First-principles data

| Formula | Space group | Method | Remark | E_mix (ref. Sn₆S₅ and Sn₆Se₅, both C2/m) [meV per atom] |
|---|---|---|---|---|
| Sn6Se4S | C2 | r²SCAN | doubtful: the cell and its end members may not have kept one structure | -2.125 |